Calculated properties

formula, system, functional, remark, "energy of the initial state relative to the neutral dangling bond alone, H2 in the gas and a hole at the valence edge of Si0.75Ge0.25 [eV]"
a Si dangling bond (backed by three Si) near the interface of SiO2 on Si0.75Ge0.25(001) strained to Si, "0.8 Å into the Si0.75Ge0.25 from interface 2, total charge +1, reaction: Si-H + H in a bond of the channel → bare Si + H2", HSE06 hybrid DFT, one path at one site in one model; the H2 is bound to the site; the reactants have a lower arrangement; this method missed its lab check, -0.12